HSE06 hybrid DFT gives a germanium atom occupying a gold lattice site in intermetallic NbAu2 (space group P6/mmm, no. 191) (1 in 18) a near-Fermi-level density of states (DOS, window half-width ≈ 0.4 eV) of 0.402 states/eV per atom.
PBEsol+D3(BJ) gives N substituting for O (site 2 of 2) in CaSn2O3 (space group Pnma) (8.33% N) a net spin magnetisation per cell of 1 μ_B and a maximum local spin moment of 0.282 μ_B.
SOGGA predicts that a lead atom occupying an indium lattice site in indium tin bromide InSn2Br5 (space group Fmmm, no. 69) (1 in 4) (remark: doubtful: it includes the strain energy of another functional's geometry) has a ΔE_sub of 0.82 eV.
r2SCAN+D3(BJ) gives a neutral Mo vacancy (site 1 of 2) in BaMo6Te6 (space group P-6) (26-atom cell, from the pure elements) a ΔE_f of 2.37 eV.
DFT (PBEsol) gives MgIrGe (space group P4/nmm) an atomic volume of 17.0 Å³/atom.
EV93 predicts that the cesium manganese bromide Cs2MnBr6 (space group Fm-3m, no. 225) has a CBM effective mass of 0.89 m0.
r2SCAN+SOC gives the (110) surface of Cr3Pd2 (space group I4/mmm) (5.9 Å film) (remark: doubtful: the cells may be in different spin or electronic states, so their differences needn't come from the stated change) a work function Φ of 4.49 eV.
r2SCAN meta-GGA gives neutral aluminum on the ruthenium site (site 2 of 3) in intermetallic Ti2Ru3Ir3Al4 (space group Imm2, no. 44) (24-atom cell) a near-Fermi-level density of states (DOS, window half-width ≈ 0.4 eV) of 0.187 states/eV per atom.
rVV10 predicts that a free-standing 2D crystal of Hf3Ti2S2Se8 (space group C2/m, no. 12) (1 layer) has an EA of 5.45 eV.
HSE06 hybrid DFT gives the (110) surface plane of intermetallic Zr4Al (space group I4/m, no. 87) (5.0 Å film) a computed energy gap of 0.00 eV.
DFT (PBEsol) predicts that Zn2SnGeW2O12 (space group P-3, no. 147) has a ΔE_f of -1.80 eV/atom.
HSE06 hybrid DFT gives the (100) surface plane of intermetallic FeIrPt6 (space group I4/mmm, no. 139) (9.6 Å film) a computed energy gap of 0.00 eV.
HSE06 hybrid DFT predicts that the (100) surface plane of magnesium cadmium oxide MgCd4O5 (space group I-4, no. 82) (3.9 Å film) has a computed smallest valence-to-conduction band gap at the same k-point of 1.978 eV.
r2SCAN meta-GGA gives Zr3Se2 (space group I4/mmm) an atomic volume of 22.4 Å³/atom.
HSE06 hybrid DFT predicts that the (100) surface plane of intermetallic RhCu3 (space group I4/mmm, no. 139) (7.3 Å film) (remark: doubtful: it includes the strain energy of another functional's geometry) has a surface energy σ of 1.65 J/m2.
rev-vdW-DF2 predicts that a (100) surface slab of intermetallic WRh2Co (about 8 Å thick ({0001} on the underlying hexagonal axes)) has a work function Φ of 5.47 eV.